DFT results

| Compound | System | Method | Net Bader charge on the adsorbate [e] | Work function change on adsorption [eV] | Highest harmonic wavenumber of the adsorbate [cm-1] |
|---|---|---|---|---|---|
| Ru(CO)4 on O/Ru(0001) at an O precoverage of 7.9 atoms/nm² | slab area 1.02 × 10⁻¹⁴ cm² per cell | rev-vdW-DF2 | -0.23 | -0.09 | 2058 |